Calculated properties

Calculations on gaseous MoI (name: molybdenum monoiodide) with ωB97X-D3(BJ) yield a Mo-I distance of 2.604 Å.

Calculations on the gas-phase protolysis MoO2I2 + HCl → MoO2ClI + HI with ωB97X-D3(BJ) yield a Mo-I distance (reacting bond in the first reactant) of 2.57 Å, a Mo-I Mayer bond order (reacting bond in the first reactant) of 1.12, a Hirshfeld charge on the Mo in the first reactant of 0.75 e, a H-Cl distance (reacting bond in the second reactant) of 1.28 Å and a H-Cl Mayer bond order (reacting bond in the second reactant) of 0.99.

Calculations on the Mo(CH₃)I₃···Al(CH₃)₂I product complex formed by gas-phase ligand exchange between MoI₄ and Al(CH₃)₃ (spin multiplicity 3) with ωB97X-D3(BJ) yield a Mo-I distance (bond that the reaction breaks) of 2.80 Å, a Mo-I Mayer bond order (bond that the reaction breaks) of 0.68, a Al-C distance (bond that the reaction breaks) of 4.34 Å, a Al-C Mayer bond order (bond that the reaction breaks) of 0.00, a Mo-C distance (bond that the reaction forms) of 2.06 Å and a Mo-C Mayer bond order (bond that the reaction forms) of 1.20.

Calculations on the homogeneous gas reaction in which MoO₂Br₂ and AlI₃ swap ligands to yield MoO₂BrI and AlBrI₂ with ωB97X-D3(BJ) yield a Mo-I distance (new bond in the first product) of 2.57 Å, a Mo-I Mayer bond order (new bond in the first product) of 1.13, a Hirshfeld charge on the Mo in the first product of 0.79 e, a Al-Br distance (new bond in the second product) of 2.23 Å, a Al-Br Mayer bond order (new bond in the second product) of 1.26 and a Hirshfeld charge on the Al in the second product of 0.38 e.

With ωB97X-D3(BJ), we obtain for gaseous MoI4⁺ (doublet, cation of: molybdenum tetraiodide) a Mo-I distance (center to ligand) of 2.472 Å, a smallest I-Mo-I angle of 108 degrees and a largest I-Mo-I angle of 110 degrees.

Calculations on the MoI₃ + HI abstraction channel of the gas-phase H + MoI₄ reaction with ωB97X-D3(BJ) yield a Mo-I distance (reacting bond in the first reactant) of 2.53 Å, a Mo-I Mayer bond order (reacting bond in the first reactant) of 1.28 and a Hirshfeld charge on the Mo in the first reactant of 0.34 e.

Calculations on gaseous MoI2 with PBE0-D3(BJ) yield a Mo-I distance (centre to ligand) of 2.604 Å, an intrinsic atomic orbital charge on the central Mo of 0.65 e and a Bader charge on the central Mo of 0.90 e.